(001) Pt3Ti2 surface in Cmcm, #63, 9.2-Å-thick slab / SG4 (remark: doubtful: it includes the strain energy of another functional's geometry) / specific surface energy: 1.8 J/m²
(101) La2O2Sn3Y4 surface in I4/mmm, #139, 9.1-Å-thick slab / HSE06 (remark: doubtful: the gap is so narrow that the bands may be crossed or inverted) / calculated bandgap: 0.0 eV
(10-10) Ba3Bi2Na3P surface in P-62m, #189, 21.7-Å-thick slab / LDA / electron affinity χ: 2.9 eV
YOs2Si2 in I4/mmm, neutral Si vacancy, 25-atom cell / HSE06 / D(E) averaged from about 0.4 eV below to about 0.4 eV above E_F: 0.438 states/eV per atom
HfMg3N6Ti2 in C2/m, #12 / HSE12 (remark: doubtful) / m_e*: 0.41 m_e
PbSe2Zn in P4/mmm, #123 / GGA-PBEsol / average volume per atom: 24 Å^3/atom
GeN3Sc4 in P6_3/mmc, #194, germanium-site tin (Sn_{Ge}), 1 in every 6 substituted / GGA-PBEsol / D(E) averaged from about 0.4 eV below to about 0.4 eV above E_F: 0.194 states/eV per atom
HfNi4Si2 in P4_2/mnm, #136 / r²SCAN / D(E) averaged from about 0.4 eV below to about 0.4 eV above E_F: 0.716 states/eV per atom
silver indium selenide (AgInSe2) in R-3m, #166, selenium-site carbon (C_{Se}), doped with 3.85% carbon / r²SCAN / mean distance between the dopant and its 6 nearest neighbours: 2.394 angstrom / volumetric strain based on volume per atom: -1.478 %
Ni4Sb4TiZr2 in I-42m, #121, neutral vacant zirconium site (Va_{Zr}), 33-atom supercell, referenced to the pure elements / HSE06 (remark: doubtful: it includes the strain energy of another functional's geometry) / ΔE_f: 4.6 eV
HfZrN2 in P-6m2, Ta substituting for Hf, 25% Ta / MVS / D(E) averaged from about 0.4 eV below to about 0.4 eV above E_F: 0.277 states/eV per atom
CMo5N7Nb3 in Pm, #6 / r²SCAN / D(E) averaged from about 0.4 eV below to about 0.4 eV above E_F: 0.288 states/eV per atom
Zr2In in P63/mmc, neutral In vacancy, 36-atom cell, Zr-rich / GGA-PBEsol / ΔE_f: 1.9 eV
PtRh2S4 in I4_1/amd, #141, sulfur-site arsenic (As_{S}), 1 in every 16 substituted / r²SCAN / substitution energy E_sub: 0.5 eV
(001) ullmannite-type BiIrSe surface, 9.4-Å-thick slab / PET-OMAD-S+D3(BJ) (machine-learned potential) / specific surface energy: 1.5 J/m²
Ca2GaIrO6 in C2/m, #12 / rMS-RPBEl / D(E) averaged from about 0.4 eV below to about 0.4 eV above E_F: 0.391 states/eV per atom / spin polarization near the Fermi level: -51.24 % / largest local spin magnetic moment μ_spin: 1.071 Bohr magnetons
AlGa4InSb6 in Pm, #6, neutral indium-on-gallium antisite defect (In_{Ga}) (site 1 of 4), 24-atom supercell, referenced to the pure elements / optPBE-vdW (remark: doubtful: it includes the strain energy of another functional's geometry) / ΔE_f: 0.4 eV
LaY2Ni4Zn2 in C2/m / r²SCAN / D(E) averaged from about 0.2 eV below to about 0.2 eV above E_F: 0.661 states/eV per atom
Cu3Pd in P6_3/mmc, #194 / r2SCAN+D3(BJ) / formation energy: -0.1 eV atom⁻¹
(110) Al5TaTi4 surface in P2/m, #10, 10.3-Å-thick slab / GGA-PBEsol / calculated bandgap: 0.0 eV
AgCu2Ni in R-3m, #166 / HSE06 / D(E) averaged from about 0.2 eV below to about 0.2 eV above E_F: 0.355 states/eV per atom / mean Fermi velocity ⟨v_F⟩: 8.188 10⁵ m/s
Al4As7In3 in Cm, #8, neutral vacant arsenic site (Va_{As}) (site 5 of 7), 42-atom host supercell / r²SCAN / average outward breathing displacement of the defect's nearest neighbours: -0.313 angstrom / maximum change in position of a host atom: 0.437 angstrom
TiAgF6 in P-1, neutral F vacancy (site 1 of 3), 32-atom cell / r2SCAN+D3(BJ)-ATM / cell spin magnetic moment: 3 Bohr magnetons / largest local spin magnetic moment μ_spin: 0.592 Bohr magnetons
As3In6P2Sb in P1, #1, phosphorus-site selenium (Se_{P}) (site 1 of 2), 1 in every 4 substituted / HSE06 / calculated E_LUMO − E_HOMO: 0.000 eV